Simulation summary

Crystal; Space group; System; Method; Remark; Surface energy [J/m2]; lab value
Cu2InAlSe4; P-3m1; (11-20) surface, 5.9 Å film; DFT (PBE); -; 0.19; -
ZrO₂(100) surface; No. 137; 7.2 Å thick film; rigid-ion Morse (force field); doubtful; 2.43; ZrO2 (tetragonal, P42/nmc): mean surface energy = 0.9 J/m² (powder, nanostructure, surface enthalpy, nanocrystalline, area from XRD crystallite size, oxide melt solution calorimetry)
La₃Pb₇(100) surface; No. 65; 7.1 Å thick film; DFT (PBEsol); -; 0.81; -
ScAlO3; R3c; (11-20) surface, 5.1 Å film; DFT-LDA; doubtful: it includes the strain energy of another functional's geometry; 1.89; -
RhPd₂(100) surface; No. 12; 20.2 Å thick film; DFT (PBE); -; 1.70; -
TiO2-II; Pbcn; (100) surface, 9.0 Å film; DFT-LDA; -; 1.60; TiO2 (rutile, P42/mnm): mean surface energy = 2.2 J/m² (anhydrous surface)
TeSe; P4/mmm; (110) surface, 11.6 Å film; DFT (PBEsol); -; 0.20; -
ZnSiN₂(11-20) surface; No. 156; 6.1 Å thick film; PW91; doubtful: it includes the strain energy of another functional's geometry; 1.13; -
Cs₃OCl(010) surface; No. 62; 4.5 Å thick film; DFT-LDA; doubtful: it includes the strain energy of another functional's geometry; 0.22; -
WN(10-10) surface; No. 186; 7.5 Å thick film; DFT (r2SCAN); doubtful: the cells may differ in a second way, such as a distortion that only some of them made, so their differences needn't come from the stated change; 1.41; -
MgSiO₃(100) surface; No. 12; 15.5 Å thick film; rigid-ion Morse (force field); -; 1.23; -
Li₄Ag₂PbBi(11-20) surface; No. 160; 4.7 Å thick film; DFT (PBEsol); -; 0.60; -
LiAg₂Cd(110) surface; No. 225; 9.4 Å thick film; DFT (PBE); -; 0.68; -
SrPd₂As₂(100) surface; No. 139; 8.7 Å thick film; optB88-vdW; -; 0.88; -
Au₂InSnBi₂(11-20) surface; No. 160; 9.4 Å thick film; DFT (PBEsol); -; 0.55; -
PbGeSSe; Pmn21; (100) surface, 6.0 Å film; DFT (PBEsol); doubtful: the cell's symmetry or starting geometry may have kept it from a lower structure; 0.44; -
L11 PtCu(10-10) surface; -; 4.7 Å thick film; PET-OMat-S (machine-learned potential); -; 1.79; -
hcp Ag(0001) surface; No. 194; 9.5 Å thick film; DFT (r2SCAN); -; 0.93; Ag (Fm-3m): mean surface energy = 1.14 J/m² (crystal-vapour)
rock-salt AlN(110) surface; -; 4.3 Å thick film; SCAN; doubtful: it includes the strain energy of another functional's geometry; 3.90; -
TiTaC₂(110) surface; No. 123; 6.6 Å thick film; DFT-LDA; doubtful: it includes the strain energy of another functional's geometry; 1.97; -
CuPt-ordered Ga₀.₅Al₀.₅As(11-20) surface; -; 6.1 Å thick film; PBE+D3(BJ); doubtful: it includes the strain energy of another functional's geometry; 0.91; -
ordered MgSe₀.₄Te₀.₆(100) surface; No. 12; 9.2 Å thick film; rSCAN; doubtful: it includes the strain energy of another functional's geometry; 0.32; -
ZrTi₂N₃(010) surface; No. 71; 6.5 Å thick film; DFT (PBE); doubtful: it includes the strain energy of another functional's geometry; 1.19; -
α-quartz SiO2; P3121; (0001) surface, 9.2 Å film; DFT (PBE); -; 2.22; SiO2 (quartz, P3121): mean surface energy = 0.78 J/m² (powder)
KCu3S2; C2/m; (100) surface, 6.6 Å film; DFT (r2SCAN); doubtful: it includes the strain energy of another functional's geometry; 0.39; -
La₄BiSb(100) surface; No. 107; 4.7 Å thick film; DFT (PBE); -; 0.77; -
Al₂Se₃(010) surface; No. 9; 6.7 Å thick film; MACE-MPA-0 (machine-learned potential); -; 0.06; -
TlPbI3; Cmcm; (110) surface, 17.5 Å film; DFT (r2SCAN); -; 0.17; -
TiS(10-10) surface; No. 194; 8.3 Å thick film; DFT (PBEsol); doubtful: it includes the strain energy of another functional's geometry; 1.37; -
Zr₂TiN₃(001) surface; No. 139; 20.3 Å thick film; DFT (PBE); -; 1.11; -
GeSiC(010) surface; No. 44; 6.9 Å thick film; DFT (PBEsol); -; 1.51; -
SnSi₂CGe₂(100) surface; No. 44; 7.5 Å thick film; PET-MAD-S 1.6 (machine-learned potential); -; 1.25; -